Relaxed structures from a DFT study of these cases:
- a Ga vacancy with added H near the interface of Al2O3 on As-terminated In0.5Ga0.5As(001)
- a Ga vacancy near the interface of Al2O3 on As-terminated In0.5Ga0.5As(001)

They can include metastable forms and reference structures, such as a clean host or a free molecule. Learned potentials proposed many of the starting structures, and made any amorphous part.

A periodic cell (Al58As56Ga23H5In24O81, charge +2), relaxed in r2SCAN:
247
Lattice="11.849 0 0 0 11.7451 0 -0.5169 -0.4714 31.2563" pbc="T T T"
As 7.955 2.088 0.199
As 4.131 4.72 0.159
As 0.616 6.548 0.206
As 8.306 7.805 0.199
As 0.954 0.737 0.283
As 10.649 4.841 0.303
H 5.216 5.771 0.338
As 9.736 9.805 0.594
As 3.77 9.547 0.914
In 6.224 8.887 1.431
In 0.013 2.853 1.546
In 5.721 3 1.595
Ga 2.483 5.798 1.646
Ga 8.606 0.108 1.716
Ga 9.118 5.969 1.836
In 11.776 8.599 1.778
Ga 2.591 11.642 1.842
As 3.897 7.646 2.615
As 4.178 1.421 3.048
As 7.413 4.495 2.992
As 10.11 1.537 3.074
As 1.466 4.272 3.239
As 7.397 10.316 3.247
As 1.288 10.216 3.326
As 10.212 7.364 3.467
Ga 2.904 2.893 4.625
Ga 8.718 2.948 4.574
Ga 2.769 8.79 4.626
In 5.718 0.013 4.66
In 11.571 0.072 4.686
In 5.953 5.802 4.702
In 11.764 5.738 4.777
Ga 8.799 8.876 4.751
As 1.488 1.457 6.064
As 7.374 1.479 6.067
As 10.064 4.327 6.142
As 4.218 4.415 6.077
As 1.509 7.293 6.133
As 7.378 7.409 6.138
As 4.162 10.225 6.083
As 10.11 10.314 6.221
Ga 2.825 -0.018 7.542
Ga 8.717 0.032 7.626
In -0.115 2.886 7.604
In 5.84 2.942 7.618
Ga 2.832 5.845 7.614
Ga 8.726 5.85 7.597
In -0.089 8.797 7.616
In 5.748 8.817 7.641
As 4.209 1.419 9.012
As 10.119 7.309 9.029
As 1.471 10.337 9.049
As 10.125 1.439 9.072
As 1.503 4.337 9.055
As 7.397 4.42 9.109
As 4.212 7.269 9.063
As 7.373 10.281 9.072
Ga 2.839 8.805 10.41
Ga 8.795 2.92 10.544
In 11.668 5.755 10.494
Ga 8.764 8.796 10.515
In -0.137 0.01 10.607
In 5.812 0.02 10.577
Ga 2.949 2.908 10.56
In 5.65 5.707 10.635
As 1.264 7.509 11.768
As 7.389 7.223 11.923
As 1.477 1.506 12.027
As 7.41 1.527 12.03
As 4.175 10.193 11.972
As 10.087 10.28 12.027
As 10.163 4.309 12.085
As 3.999 4.417 12.143
H 2.193 6.687 12.629
In 6.17 9.085 13.225
Ga 2.773 -0.087 13.415
Ga 8.879 0.176 13.495
In 5.717 2.957 13.465
Ga 8.67 5.738 13.467
In 11.609 8.759 13.527
In 0.097 3.079 13.68
As 4.143 1.335 14.832
As 9.998 7.161 14.894
As 1.463 10.173 14.865
As 7.519 10.461 14.941
As 10.29 1.525 15.133
As 7.252 4.437 15.059
As 3.171 6.303 15.051
As 1.536 4.447 15.586
Ga 2.691 8.499 16.282
Ga 8.716 8.755 16.292
In 5.526 -0.232 16.391
Ga 8.655 2.928 16.448
In -0.104 -0.247 16.608
Ga 2.812 2.451 16.609
In 5.281 5.611 16.558
In 11.415 5.848 16.696
As 6.483 7.873 17.409
H 8.433 0.26 17.661
As 7.323 1.292 17.745
As 0.58 8.054 17.664
As 4.556 9.455 17.72
As 2.101 0.471 17.845
As 4.623 3.364 17.947
As 10.476 9.545 17.936
As 9.895 4.445 18.298
H 0.894 7.82 19.127
Al 2.957 3.931 19.478
O 9.539 -0.236 19.75
O 1.356 4.645 19.778
O 6.807 5.881 19.829
Al -0.212 3.718 19.893
Al 6.839 7.813 19.855
O -0.027 1.93 19.983
Al 8.56 5.676 19.981
Al 1.544 1.019 20.118
O 6.87 9.595 20.126
Al 7.477 1.683 20.184
O 4.516 0.334 20.278
O 8.716 7.458 20.371
Al 10.378 1.021 20.514
O 9.122 2.307 20.546
Al 8.292 10.615 20.494
O 3.765 5.147 20.589
Al 4.503 1.975 20.656
O 2.692 2.468 20.699
O 6.134 2.753 20.708
Al 5.609 10.819 20.666
Al 5.419 5.73 20.901
O 7.112 0.122 20.985
Al 2.078 5.81 21.086
O 5.391 7.501 21.087
O 1.116 -0.159 21.315
O 2.571 7.486 21.459
O 11.117 3.828 21.627
O 8.691 4.918 21.604
Al 9.803 8.197 21.635
O 0.342 6.336 21.682
O -0.342 8.848 21.852
O 9.087 9.822 21.862
Al 9.309 3.296 22.034
Al 4.085 8.29 22.031
O 4.692 10.01 22.025
O 10.478 0.68 22.289
O 6.197 5.092 22.422
Al 0.628 10.35 22.38
O 4.409 2.603 22.466
Al 6.159 3.279 22.454
O 1.971 4.712 22.533
Al 1.02 7.805 22.456
O 7.782 2.523 22.676
Al 2.692 3.12 22.674
Al 0.174 4.918 22.694
Al 7.882 5.854 22.918
O 9.24 7.116 22.963
O 1.899 9.351 23.076
Al 9.721 10.812 23.187
Al 11.396 1.794 23.336
O 1.22 2.372 23.296
Al 4.763 10.928 23.589
O 5.875 0.681 23.749
O 10.087 2.95 23.695
O 4.056 7.68 23.746
O 11.38 10.657 23.827
O 8.451 -0.043 23.997
Al 7.463 1.416 24.001
O 3.508 0.447 24.136
O 1.139 7.299 24.192
O 6.075 3.098 24.322
O 7.062 7.01 24.252
Al 4.615 1.881 24.412
O 8.281 4.814 24.391
O 11.425 5.115 24.386
O 6.094 9.937 24.375
O 9.033 9.379 24.533
O 3.208 3.211 24.608
Al 8.798 7.66 24.6
Al 2.538 8.525 24.606
Al 5.363 7.145 24.794
Al 9.919 4.244 24.911
O 3.742 9.909 24.89
Al 7.686 10.385 24.93
O -0.027 1.32 25
Al 6.631 4.586 25.088
Al 1.532 2.309 25.194
O 5.064 5.44 25.272
Al -0.134 -0.365 25.392
Al 0.72 6.077 25.425
Al 2.994 -0.37 25.696
O 7.918 1.608 25.787
Al 3.546 4.549 25.777
O 9.639 6.928 25.905
O 2.404 5.828 25.97
Al 5.296 9.798 26.003
O 1.336 10.644 25.97
O 4.947 1.825 26.247
O 2.44 1.217 26.306
O 0.992 3.565 26.27
O 5.32 8.043 26.35
O 2.225 8.349 26.392
O 10.36 0 26.521
O 9.838 3.407 26.46
Al 9.54 1.618 26.588
O 7.094 10.229 26.584
Al 6.556 2.257 26.711
O 6.785 4.029 26.735
O 4.346 10.971 26.976
O 0.247 6.613 27.137
Al 10.348 7.651 27.316
O 11.166 9.226 27.332
O 3.566 3.753 27.409
Al 1.154 9.47 27.405
Al 3.537 1.937 27.509
Al 2.207 6.889 27.511
Al 1.118 3.524 27.998
Al 10.697 10.825 28.03
Al 5.217 7.542 28.064
O 3.875 6.428 28.249
O 8.535 8.371 28.168
Al 7.751 9.945 28.201
Al 9.698 3.646 28.307
Al 6.75 4.771 28.325
O 6.904 1.902 28.373
O 9.399 1.862 28.378
O 6.619 6.527 28.44
O 0.551 11.051 28.458
O 11.365 4.069 28.632
O 1.903 2.036 28.667
O 1.76 5.165 28.658
O 9.084 11.04 28.726
Al 4.772 11.105 28.719
O 8.444 4.828 28.755
O 10.243 6.695 28.821
O 1.816 8.347 28.756
O 4.462 1.228 28.907
Al 3.635 4.773 28.928
Al -0.04 5.796 28.932
O 4.717 9.012 28.921
Al 8.423 6.778 29.042
O 6.583 11.033 29.038
Al 8.029 0.737 29.18
O 5.441 4.002 29.206
Al 1.637 0.382 29.433
O 3.053 10.905 29.442
Al 5.697 2.259 29.646
Al 3.091 9.121 29.701
H 9.63 9.516 30.416

A periodic cell (Al58As56Ga23H5In24O81), relaxed in r2SCAN:
247
Lattice="11.849 0 0 0 11.7451 0 -0.5169 -0.4714 31.2563" pbc="T T T"
As 0.941 0.752 0.227
As 7.942 2.08 0.229
As 4.145 4.726 0.201
As 8.125 7.75 0.257
As 10.662 4.862 0.401
H 5.253 5.752 0.385
As 0.688 6.525 0.482
As 3.486 9.38 0.641
As 9.611 9.713 0.632
In 11.818 2.78 1.559
In 5.812 8.737 1.553
Ga 2.664 11.495 1.612
Ga 8.531 0.022 1.735
In 5.733 2.965 1.674
Ga 2.636 5.735 1.896
Ga 9.02 5.962 1.865
In 11.71 8.633 1.873
As 4.122 1.331 3.013
As 10.095 1.408 3.1
As 7.399 4.438 3.108
As 4.198 7.212 3.178
As 7.267 10.196 3.208
As 1.433 4.139 3.295
As 1.407 10.153 3.305
As 10.158 7.313 3.513
In 5.674 -0.054 4.64
Ga 8.705 2.854 4.575
Ga 2.867 2.75 4.678
In 5.737 5.743 4.696
Ga 2.823 8.66 4.68
In 11.6 11.647 4.666
In 11.74 5.67 4.781
Ga 8.67 8.78 4.766
As 1.435 1.323 6.12
As 7.344 1.383 6.081
As 4.149 10.178 6.137
As 4.194 4.226 6.167
As 10.043 4.247 6.154
As 1.475 7.205 6.176
As 7.311 7.253 6.16
As 10.052 10.213 6.206
Ga 8.688 -0.059 7.627
In 11.688 2.799 7.61
Ga 2.817 5.721 7.624
Ga 8.704 5.777 7.61
In 5.742 8.729 7.646
In 11.684 8.688 7.623
Ga 2.779 11.619 7.618
In 5.792 2.794 7.662
As 4.175 1.317 9.097
As 10.081 1.354 9.09
As 1.422 4.28 9.069
As 7.378 4.3 9.098
As 4.167 7.205 9.06
As 10.071 7.225 9.092
As 1.415 10.178 9.086
As 7.354 10.201 9.097
Ga 2.746 8.631 10.527
In -0.168 -0.101 10.594
In 5.771 -0.115 10.632
Ga 2.819 2.842 10.553
Ga 8.769 2.856 10.576
In 5.699 5.713 10.585
In -0.154 5.767 10.596
Ga 8.709 8.715 10.58
As 1.408 1.423 12.015
As 7.381 1.428 12.036
As 4.079 4.318 12.049
As 1.518 7.14 12.013
As 7.314 7.22 12.002
As 4.181 10.06 11.977
As 10.144 4.231 12.086
As 10.11 10.156 12.056
Ga 2.812 -0.138 13.31
Ga 8.682 5.723 13.416
Ga 8.79 0.003 13.543
In -0.123 8.591 13.522
In 5.726 2.88 13.57
In 5.765 8.666 13.581
In -0.046 2.885 13.712
H 3.122 6.617 14.029
As 4.113 1.261 14.831
As 1.439 10.25 14.816
As 10.021 7.105 14.899
As 7.435 10.257 14.895
As 4.066 7.21 15.048
As 10.173 1.37 15.148
As 7.318 4.41 15.05
As 1.554 4.289 15.217
Ga 8.791 8.745 16.323
In 5.638 -0.202 16.367
Ga 2.819 8.913 16.359
Ga 2.648 2.467 16.477
Ga 8.712 2.932 16.478
In -0.262 5.678 16.497
In -0.103 -0.252 16.638
In 5.501 5.625 16.637
As 0.731 7.948 17.519
As 6.554 7.944 17.503
H 8.445 0.317 17.723
As 2.138 0.468 17.84
As 7.336 1.352 17.758
As 4.528 3.403 17.798
As 10.625 9.443 17.94
As 4.671 9.633 17.903
As 9.96 4.513 18.258
H 1.074 7.708 18.977
Al 2.983 3.954 19.446
O 9.598 -0.251 19.744
O 1.384 4.668 19.747
O 6.861 5.89 19.824
Al -0.187 3.741 19.854
Al 6.906 7.838 19.9
O -0.007 1.952 19.954
Al 8.616 5.7 19.974
Al 1.567 1.042 20.102
Al 7.466 1.74 20.184
O 6.933 9.609 20.178
O 4.507 0.377 20.317
O 8.757 7.477 20.402
Al 10.398 1.042 20.497
O 9.132 2.325 20.522
Al 8.319 10.664 20.515
O 3.803 5.171 20.552
Al 5.602 10.821 20.585
Al 4.503 2.003 20.711
O 2.715 2.507 20.679
O 6.117 2.81 20.697
O 7.111 0.163 20.934
Al 5.46 5.747 20.876
Al 2.111 5.848 21.035
O 5.44 7.514 21.081
O 1.128 -0.112 21.317
O 2.618 7.524 21.407
O 11.138 3.857 21.586
O 8.732 4.953 21.604
O 0.369 6.391 21.599
Al 9.835 8.242 21.655
O -0.317 8.892 21.851
O 9.117 9.867 21.88
Al 9.33 3.318 22.013
Al 4.132 8.321 22.001
O 4.719 10.039 21.995
O 10.49 0.732 22.279
O 6.231 5.134 22.405
Al 1.067 7.848 22.397
Al 0.642 10.396 22.385
O 4.419 2.668 22.475
Al 6.178 3.33 22.452
O 1.977 4.761 22.489
O 7.792 2.548 22.644
Al 0.177 4.983 22.622
Al 2.702 3.183 22.689
Al 7.919 5.901 22.915
O 9.285 7.159 22.986
O 1.921 9.39 23.044
Al 9.73 10.851 23.214
Al 11.407 1.84 23.33
O 1.233 2.421 23.294
Al 4.787 10.978 23.558
O 5.885 0.743 23.744
O 10.094 2.992 23.672
O 4.098 7.717 23.709
O 11.401 10.727 23.828
O 8.464 0.018 24.007
Al 7.467 1.476 24.009
O 3.525 0.516 24.099
O 1.232 7.279 24.094
O 7.089 7.06 24.223
O 6.112 3.149 24.307
O 11.436 5.163 24.309
Al 4.628 1.943 24.415
O 8.309 4.854 24.378
O 6.126 9.999 24.353
O 9.052 9.433 24.529
O 3.219 3.294 24.596
Al 8.809 7.712 24.62
Al 2.579 8.556 24.56
Al 5.392 7.184 24.772
O 3.76 9.968 24.838
Al 9.951 4.29 24.89
Al 7.705 10.439 24.947
O -0.035 1.405 25.014
Al 6.676 4.625 25.096
Al 1.529 2.398 25.187
O 5.116 5.478 25.256
Al 0.826 6.044 25.321
Al -0.133 -0.284 25.4
Al 3.014 -0.296 25.656
O 7.897 1.661 25.802
Al 3.605 4.607 25.788
O 2.493 5.902 25.936
O 1.353 10.742 25.939
O 9.57 6.956 25.956
Al 5.309 9.847 25.974
O 4.936 1.967 26.248
O 0.986 3.707 26.215
O 2.452 1.306 26.267
O 5.324 8.088 26.306
O 2.237 8.436 26.32
O 9.86 3.452 26.44
O 10.316 0.031 26.48
Al 9.527 1.66 26.591
O 7.098 10.255 26.585
Al 6.552 2.325 26.75
O 6.819 4.089 26.745
O 0.307 6.686 26.904
O 4.408 11.11 26.868
Al 10.6 7.533 27.229
O 11.149 9.235 27.259
Al 1.141 9.551 27.341
O 3.511 3.849 27.437
Al 3.5 2.03 27.519
Al 2.156 6.978 27.466
Al 1.107 3.656 27.959
Al 5.213 7.615 28.04
Al 10.62 10.807 27.984
O 3.841 6.524 28.246
Al 7.681 10.017 28.249
Al 9.694 3.704 28.289
Al 6.758 4.839 28.34
O 9.378 1.928 28.364
O 6.896 2.017 28.416
O 6.593 6.574 28.42
O 8.393 8.464 28.372
O 0.458 11.117 28.379
O 1.845 2.126 28.6
Al 4.747 11.214 28.632
O 11.355 4.101 28.669
O 1.691 5.281 28.695
O 1.775 8.435 28.661
O 9.044 11.109 28.712
O 8.466 4.905 28.756
O 10.343 6.754 28.825
O 4.705 9.154 28.775
O 4.447 1.334 28.891
Al 3.62 4.885 28.962
O 6.541 11.173 29.005
Al 8.442 6.855 29.084
Al 8 0.804 29.194
O 5.422 4.091 29.206
O 2.97 11.031 29.172
Al 1.549 0.456 29.337
Al -0.079 5.731 29.331
Al 3.062 9.27 29.579
Al 5.666 2.348 29.688
H 9.515 9.441 30.458

A periodic cell (Al58As56Ga23H5In24O81), relaxed in r2SCAN:
247
Lattice="11.849 0 0 0 11.7451 0 -0.5169 -0.4714 31.2563" pbc="T T T"
As 0.937 0.752 0.228
As 7.94 2.079 0.231
As 4.137 4.723 0.2
As 8.121 7.75 0.256
As 10.65 4.855 0.401
H 5.242 5.751 0.387
As 0.673 6.521 0.477
As 9.603 9.714 0.639
As 3.487 9.391 0.65
In 11.807 2.777 1.567
In 5.811 8.741 1.556
Ga 2.654 11.502 1.626
Ga 8.523 0.023 1.743
In 5.727 2.964 1.674
Ga 2.618 5.734 1.887
Ga 9.011 5.96 1.867
In 11.7 8.628 1.878
As 4.114 1.337 3.021
As 10.082 1.411 3.111
As 7.387 4.44 3.112
As 4.172 7.212 3.174
As 7.258 10.2 3.217
As 1.417 4.147 3.298
As 1.392 10.154 3.31
As 10.143 7.312 3.518
In 5.658 -0.055 4.65
Ga 8.692 2.859 4.587
Ga 2.856 2.768 4.677
In 5.719 5.745 4.695
Ga 2.807 8.661 4.685
In 11.583 11.646 4.674
In 11.722 5.672 4.791
Ga 8.657 8.779 4.775
As 1.422 1.34 6.108
As 7.326 1.389 6.089
As 4.134 10.171 6.144
As 4.174 4.237 6.18
As 10.022 4.255 6.172
As 1.453 7.211 6.186
As 7.287 7.255 6.161
As 10.036 10.211 6.215
Ga 2.766 -0.102 7.593
Ga 8.669 -0.057 7.628
In 11.684 2.806 7.614
Ga 2.796 5.737 7.635
Ga 8.665 5.783 7.62
In 11.659 8.684 7.636
In 5.772 2.797 7.675
In 5.723 8.723 7.664
As 4.161 1.299 9.1
As 10.066 1.361 9.083
As 1.439 4.263 9.087
As 7.342 4.313 9.121
As 4.154 7.195 9.091
As 10.034 7.221 9.1
As 1.4 10.213 9.055
As 7.339 10.198 9.104
In 11.61 5.679 10.535
Ga 2.801 8.755 10.463
In 5.77 -0.117 10.647
In 11.657 -0.096 10.587
Ga 2.847 2.823 10.578
Ga 8.743 2.846 10.566
Ga 8.672 8.716 10.602
In 5.651 5.689 10.654
As 1.246 7.406 11.81
As 1.398 1.41 12.007
As 7.376 1.43 12.04
As 7.274 7.222 12.032
As 4.19 10.061 12.022
As 10.108 4.216 12.099
As 4.053 4.273 12.126
As 10.063 10.191 12.059
H 2.167 6.586 12.682
Ga 2.789 -0.136 13.323
Ga 8.65 5.724 13.425
Ga 8.747 -0.002 13.529
In 5.758 2.882 13.547
In -0.215 8.715 13.585
In -0.068 2.856 13.678
In 5.625 8.524 13.698
As 4.15 1.25 14.809
As 3.744 6.921 14.811
As 9.991 7.119 14.9
As 1.481 10.242 14.864
As 7.395 10.221 14.86
As 10.154 1.368 15.144
As 7.302 4.43 15.064
As 1.489 4.274 15.234
Ga 2.929 8.759 16.259
Ga 8.771 8.771 16.331
In 5.64 -0.226 16.366
Ga 2.791 2.538 16.431
Ga 8.701 2.947 16.464
In 5.398 5.768 16.486
In 11.57 5.761 16.521
In -0.106 -0.248 16.624
As 0.765 7.98 17.517
As 6.572 7.953 17.515
H 8.444 0.322 17.715
As 7.336 1.358 17.743
As 2.106 0.591 17.795
As 4.59 3.502 17.78
As 10.638 9.455 17.936
As 4.703 9.595 17.901
As 9.982 4.502 18.254
H 1.065 7.689 18.976
Al 3.01 3.956 19.432
O 9.599 -0.249 19.745
O 1.405 4.659 19.747
O 6.881 5.886 19.83
Al -0.166 3.737 19.856
Al 6.921 7.83 19.907
O 0.006 1.947 19.963
Al 8.636 5.698 19.973
Al 1.586 1.047 20.107
Al 7.471 1.735 20.168
O 6.947 9.595 20.199
O 4.496 0.361 20.311
O 8.779 7.473 20.4
Al 10.404 1.041 20.494
O 9.137 2.324 20.518
Al 8.323 10.662 20.518
O 3.818 5.16 20.564
Al 5.599 10.804 20.565
Al 4.51 1.98 20.735
O 2.737 2.504 20.673
O 6.117 2.796 20.7
O 7.106 0.16 20.917
Al 5.475 5.738 20.875
Al 2.126 5.839 21.037
O 5.453 7.504 21.087
O 1.152 -0.126 21.303
O 2.63 7.516 21.409
O 11.151 3.851 21.587
O 8.748 4.95 21.605
O 0.381 6.386 21.597
Al 9.848 8.241 21.653
O -0.304 8.889 21.85
O 9.133 9.867 21.88
Al 9.339 3.314 22.011
Al 4.144 8.313 22.002
O 4.726 10.032 21.993
O 10.505 0.731 22.276
O 6.245 5.124 22.407
Al 1.079 7.843 22.395
Al 0.656 10.393 22.38
O 4.427 2.655 22.487
Al 6.19 3.323 22.454
O 1.985 4.758 22.495
O 7.803 2.545 22.647
Al 0.185 4.982 22.623
Al 2.714 3.184 22.7
Al 7.931 5.896 22.914
O 9.294 7.158 22.985
O 1.932 9.386 23.044
Al 9.744 10.85 23.213
Al 11.418 1.839 23.329
O 1.247 2.411 23.295
Al 4.798 10.971 23.555
O 5.897 0.737 23.745
O 10.105 2.99 23.672
O 4.107 7.713 23.712
O 11.415 10.726 23.825
O 8.476 0.015 24.006
Al 7.478 1.472 24.01
O 3.537 0.509 24.101
O 1.24 7.278 24.094
O 7.098 7.056 24.225
O 6.122 3.144 24.31
O 11.446 5.16 24.311
Al 4.639 1.937 24.417
O 8.319 4.851 24.38
O 6.136 9.994 24.353
O 9.064 9.431 24.531
O 3.228 3.291 24.601
Al 8.817 7.709 24.619
Al 2.589 8.554 24.56
Al 5.402 7.181 24.775
O 3.771 9.963 24.841
Al 9.96 4.286 24.891
Al 7.716 10.437 24.946
O -0.028 1.402 25.014
Al 6.685 4.623 25.096
Al 1.537 2.392 25.191
O 5.124 5.475 25.259
Al 0.832 6.047 25.322
Al -0.123 -0.286 25.399
Al 3.025 -0.301 25.657
O 7.907 1.657 25.803
Al 3.613 4.604 25.791
O 2.497 5.897 25.938
O 1.362 10.737 25.941
O 9.579 6.955 25.956
Al 5.319 9.844 25.974
O 0.992 3.697 26.22
O 2.461 1.3 26.269
O 4.944 1.959 26.25
O 5.334 8.086 26.31
O 2.244 8.432 26.321
O 9.868 3.448 26.442
O 10.326 0.027 26.482
Al 9.537 1.657 26.592
O 7.108 10.256 26.584
Al 6.56 2.322 26.749
O 6.825 4.085 26.745
O 0.313 6.683 26.909
O 4.415 11.102 26.872
Al 10.605 7.533 27.229
O 11.157 9.232 27.262
Al 1.149 9.547 27.342
O 3.521 3.845 27.439
Al 3.508 2.026 27.52
Al 2.164 6.974 27.467
Al 1.111 3.649 27.963
Al 5.219 7.612 28.042
Al 10.629 10.805 27.985
O 3.847 6.52 28.248
Al 7.688 10.016 28.248
Al 9.699 3.701 28.289
Al 6.764 4.834 28.34
O 9.386 1.925 28.365
O 6.903 2.015 28.417
O 6.6 6.57 28.421
O 8.397 8.462 28.372
O 0.467 11.113 28.383
O 1.853 2.122 28.604
Al 4.753 11.21 28.636
O 11.36 4.099 28.672
O 1.698 5.277 28.695
O 1.783 8.431 28.663
O 9.052 11.107 28.714
O 8.472 4.902 28.756
O 10.345 6.753 28.825
O 4.711 9.148 28.784
O 4.454 1.33 28.892
Al 3.626 4.88 28.963
O 6.548 11.169 29.007
Al 8.445 6.853 29.082
Al 8.007 0.802 29.195
O 5.429 4.088 29.211
O 2.978 11.028 29.181
Al 1.557 0.453 29.341
Al -0.073 5.731 29.323
Al 3.068 9.265 29.583
Al 5.673 2.344 29.687
H 9.503 9.446 30.464

A periodic cell (Al58As56Ga23H5In24O81, charge +1, net moment 1 μB), relaxed in r2SCAN:
247
Lattice="11.849 0 0 0 11.7451 0 -0.5169 -0.4714 31.2563" pbc="T T T"
As 0.945 0.762 0.246
As 7.945 2.08 0.222
As 4.144 4.717 0.196
As 8.17 7.737 0.271
As 10.688 4.887 0.399
H 5.235 5.765 0.358
As 0.704 6.554 0.458
As 9.623 9.726 0.625
As 4.021 9.959 0.641
In -0.019 2.812 1.567
Ga 8.56 0.045 1.738
In 5.773 3.009 1.674
In 6 8.656 1.699
Ga 2.655 11.696 1.741
Ga 2.623 5.719 1.867
Ga 9.068 5.974 1.89
In 11.708 8.647 1.872
As 4.184 1.424 3.086
As 10.119 1.436 3.099
As 7.439 4.471 3.108
As 4.163 7.257 3.125
As 1.449 4.161 3.31
As 1.453 10.16 3.271
As 7.355 10.239 3.277
As 10.195 7.336 3.533
Ga 8.742 2.885 4.59
In 11.652 -0.059 4.654
In 5.714 -0.028 4.678
Ga 2.902 2.823 4.724
In 5.786 5.814 4.667
Ga 2.855 8.712 4.696
In -0.071 5.702 4.803
Ga 8.746 8.815 4.82
As 1.476 1.359 6.129
As 7.386 1.421 6.09
As 4.239 4.315 6.161
As 10.081 4.276 6.165
As 1.515 7.247 6.176
As 7.36 7.289 6.176
As 4.182 10.203 6.152
As 10.136 10.249 6.224
Ga 2.809 -0.1 7.631
Ga 8.737 -0.029 7.619
In -0.121 2.834 7.625
In 5.828 2.85 7.645
Ga 2.866 5.784 7.63
Ga 8.759 5.803 7.629
In -0.112 8.714 7.655
In 5.778 8.754 7.663
As 4.21 1.363 9.077
As 10.118 1.382 9.087
As 1.471 4.336 9.066
As 7.407 4.34 9.096
As 4.197 7.248 9.086
As 10.144 7.239 9.129
As 1.471 10.193 9.114
As 7.401 10.232 9.083
Ga 2.854 2.88 10.519
Ga 8.79 2.877 10.543
In -0.145 -0.089 10.575
In 5.818 -0.071 10.598
In 5.757 5.764 10.578
Ga 2.812 8.678 10.572
Ga 8.745 8.741 10.564
In -0.05 5.805 10.652
As 1.447 1.447 11.974
As 7.42 1.452 12.025
As 4.175 4.3 12.026
As 10.151 4.28 12.048
As 7.344 7.268 12.003
As 4.238 10.123 11.972
As 10.128 10.182 12.042
As 1.649 7.174 12.136
Ga 2.822 -0.118 13.289
Ga 8.683 5.74 13.402
Ga 8.781 -0.019 13.503
In -0.101 8.636 13.466
In -0.155 2.788 13.584
In 5.787 2.879 13.557
In 5.714 8.624 13.593
As 3.849 7.072 14.724
As 4.149 1.261 14.802
H 2.187 4.899 14.777
As 1.431 10.294 14.784
As 10.023 7.15 14.853
As 7.418 10.246 14.864
As 7.321 4.443 15.04
As 10.132 1.349 15.149
As 1.208 3.989 15.494
Ga 2.869 8.851 16.157
In 5.641 -0.23 16.341
Ga 8.778 8.756 16.287
Ga 8.672 2.93 16.46
In 5.409 5.724 16.456
Ga 2.796 2.341 16.556
In 11.458 5.815 16.592
In -0.105 11.487 16.62
As 6.539 7.937 17.458
As 0.776 7.996 17.479
H 8.42 0.325 17.719
As 7.303 1.352 17.755
As 4.544 3.518 17.77
As 4.628 9.581 17.808
As 2.129 0.399 17.865
As 10.625 9.437 17.92
As 9.927 4.486 18.271
H 1.129 7.747 18.934
Al 2.979 3.953 19.443
O 9.582 -0.267 19.729
O 1.37 4.652 19.753
O 6.831 5.886 19.816
Al -0.199 3.728 19.859
Al 6.87 7.826 19.875
O -0.023 1.938 19.952
Al 8.585 5.694 19.971
Al 1.55 1.027 20.105
Al 7.441 1.725 20.184
O 6.901 9.603 20.151
O 4.503 0.345 20.308
O 8.731 7.47 20.391
Al 10.377 1.026 20.489
O 9.11 2.31 20.516
Al 8.306 10.643 20.498
O 3.781 5.158 20.57
Al 5.606 10.815 20.628
Al 4.478 1.959 20.747
O 2.715 2.489 20.658
O 6.079 2.782 20.702
O 7.109 0.147 20.949
Al 5.436 5.741 20.877
Al 2.09 5.834 21.045
O 5.413 7.51 21.076
O 1.123 -0.122 21.329
O 2.594 7.509 21.424
O 11.115 3.843 21.585
O 8.706 4.939 21.597
O 0.347 6.379 21.609
Al 9.817 8.224 21.648
O -0.335 8.879 21.862
O 9.095 9.848 21.869
Al 9.308 3.304 22.006
Al 4.108 8.305 22.012
O 4.705 10.023 22.012
O 10.471 0.712 22.27
O 6.208 5.12 22.404
Al 1.045 7.831 22.417
Al 0.63 10.382 22.39
O 4.391 2.637 22.493
Al 6.154 3.317 22.453
O 1.949 4.743 22.499
O 7.768 2.535 22.639
Al 0.149 4.97 22.625
Al 2.681 3.174 22.71
Al 7.898 5.886 22.91
O 9.267 7.141 22.979
O 1.9 9.372 23.066
Al 9.713 10.831 23.204
Al 11.386 1.815 23.329
O 1.216 2.392 23.301
Al 4.767 10.956 23.577
O 5.866 0.722 23.743
O 10.072 2.97 23.665
O 4.078 7.701 23.721
O 11.384 10.719 23.829
O 8.448 -0.003 24.002
Al 7.452 1.454 23.999
O 3.508 0.49 24.115
O 1.211 7.261 24.118
O 7.073 7.046 24.22
O 6.089 3.132 24.308
O 11.414 5.143 24.313
Al 4.61 1.922 24.416
O 8.29 4.838 24.374
O 6.107 9.981 24.366
O 9.037 9.416 24.526
O 3.199 3.278 24.604
Al 8.794 7.695 24.614
Al 2.557 8.533 24.584
Al 5.379 7.168 24.775
Al 9.929 4.268 24.881
O 3.74 9.943 24.861
O -0.067 1.393 25.025
Al 7.692 10.422 24.951
Al 6.66 4.607 25.095
Al 1.504 2.381 25.192
O 5.102 5.463 25.263
Al 0.809 6.007 25.334
Al -0.151 -0.302 25.401
Al 2.993 -0.318 25.669
O 7.885 1.641 25.793
Al 3.593 4.591 25.79
O 2.482 5.887 25.947
O 9.55 6.944 25.957
Al 5.295 9.828 25.986
O 1.329 10.722 25.96
O 0.97 3.701 26.212
O 2.428 1.288 26.273
O 4.918 1.943 26.251
O 5.315 8.068 26.314
O 9.844 3.432 26.433
O 2.219 8.419 26.359
O 10.296 0.002 26.484
Al 9.517 1.638 26.577
O 7.085 10.244 26.592
Al 6.538 2.303 26.739
O 6.807 4.066 26.743
O 0.29 6.656 26.922
O 4.391 11.09 26.882
Al 10.585 7.512 27.225
O 11.135 9.21 27.279
O 3.497 3.829 27.438
Al 1.12 9.531 27.366
Al 3.486 2.011 27.516
Al 2.14 6.943 27.482
Al 1.091 3.639 27.957
Al 5.205 7.583 28.039
Al 10.597 10.785 27.987
Al 9.679 3.682 28.272
Al 6.747 4.807 28.339
O 3.828 6.502 28.262
Al 7.658 10.003 28.256
O 9.364 1.907 28.354
O 6.877 1.991 28.407
O 6.583 6.543 28.428
O 8.358 8.448 28.386
O 0.43 11.096 28.406
O 1.827 2.11 28.601
Al 4.733 11.209 28.64
O 11.338 4.083 28.663
O 1.679 5.262 28.695
O 1.755 8.404 28.713
O 9.025 11.091 28.722
O 8.454 4.877 28.761
O 10.315 6.736 28.822
O 4.687 9.115 28.786
O 4.423 1.315 28.9
Al 3.611 4.857 28.96
O 6.519 11.154 29.017
Al 8.422 6.831 29.068
Al 7.991 0.793 29.187
O 5.409 4.064 29.206
O 2.944 11.005 29.165
Al 1.53 0.446 29.338
Al -0.102 5.715 29.314
Al 3.055 9.249 29.561
Al 5.656 2.324 29.682
H 9.52 9.431 30.446
